Computed values

tetragonal double perovskite barium yttrium tantalate(100) surface, 5.9 Å thick film by PET-OMAD-S+D3(BJ) (machine-learned potential) -> surface energy 1.43 J m⁻²
anticotunnite magnesium silicide(001) surface, 16.0 Å thick film by r2SCAN+D4 (remark: doubtful: it includes the strain energy of another functional's geometry) -> surface energy 0.88 J m⁻²